- a-Zr₂Al₂O₇, reaction Zr-O + H2 → Zr-H + H-O of one molecule with one Zr-O bond, attack at the Zr of one ZrO7 unit, on a typical 2.21 Å bond whose leaving O is linked to 2 Al and 1 Zr at 97° and 139° to it: transition-state theory on r²SCAN+rVV10 (remark: not checked against measurements; a learned potential made the glass; may be several orders of magnitude too high; the search is unsure in glasses with a metal; rough, as the saddle's unstable mode wasn't resolved; the attacked bond doesn't fully break; a higher saddle may lie on the way; no tunnelling or back reaction) base-10 logarithm of the per-bond reaction rate in s⁻¹ under equilibrium with the gas phase (p = 1 bar, T = 25 °C) -37.2
- amorphous Na2Si2O5, reaction Si-O + HF → Si-F + H-O of one molecule with one Si-O bond, at one 1.67 Å bond picked as typical, with the attacked Si bonded to 4 O, and the leaving O to 2 Si at an angle of 128° to the bond: transition-state theory on r²SCAN+rVV10 (remark: not checked against measurements; a learned potential made the glass; other bonds change too; the search is unsure in glasses with a metal; the highest of 2 saddles; rough, as the saddle's unstable mode wasn't resolved; no tunnelling or back reaction) base-10 logarithm of the per-bond reaction rate in s⁻¹ under equilibrium with the gas phase (p = 1 bar, T = 400 °C) 0.1, base-10 logarithm of the per-bond reaction rate in s⁻¹ under equilibrium with the gas phase (p = 1 bar, T = 900 °C) 2.8